{"formula": "cubic CoNb", "sg": "#221", "xc": "r²SCAN, quasi-harmonic to first order", "r²SCAN orientation-averaged coefficient of linear thermal expansion at room temperature [10⁻⁶/K]": 6.1, "r2SCAN average linear TEC in the range 300–1000 K [10⁻⁶/K]": 6.4, "r2SCAN-calculated mean Grüneisen constant at room temperature": 1.33, "isochoric temperature derivative of pressure at room temperature from r2SCAN [MPa/K]": 3.56}
{"formula": "hexagonal IrTc7", "sg": "#187", "xc": "DFT-r2SCAN", "calculated band gap [eV]": 0.00}
{"formula": "monoclinic AlInNa2Sn4", "sg": "#4", "xc": "r²SCANh", "net magnetization [Bohr magnetons per atom]": 0.00}
{"formula": "rhombohedral As2SeTe2", "sg": "#166", "xc": "r²SCAN+D4", "net magnetization [Bohr magnetons per atom]": 0.00}